Computed values

Crystal; Symmetry; Case; Functional; Highest principal refractive index n_max (450 nm)
cubic perovskite strontium stannate; -; -; r2SCAN with the gap of HSE06, with independent particles; 1.96
InGa2AlO6; C2/c; -; r2SCAN with the gap of HSE06, with independent particles; 1.91
CsNa2BN2; I4/mmm; gap: own, wavelength: 450, height: 90; r2SCAN, with independent particles; 2.17
monoclinic wolframite scandium niobate; -; -; r2SCAN with the gap of HSE06, with independent particles; 2.31
monoclinic yttrium oxyhydroxide; -; -; r2SCAN with the gap of HSE06, with independent particles; 1.89
tristrontium tungstate (Sr3WO6); Fm-3m; -; r2SCAN with the gap of HSE06, with independent particles; 2.08
fergusonite yttrium niobate; -; -; r2SCAN with the gap of HSE06, with independent particles; 2.24
cubic SZO; -; -; r2SCAN with the gap of HSE06, with independent particles; 2.03
Sr5Nb4O15; P-3m1; gap: own, wavelength: 450, height: 90; r2SCAN with the gap of HSE06, with independent particles; 2.22
barium sodium niobate (NaBa2Nb5O15); P4bm; -; r2SCAN with the gap of HSE06, with independent particles; 2.30
Y3AlO6; Cmc21; -; r2SCAN with the gap of HSE06, with independent particles; 1.92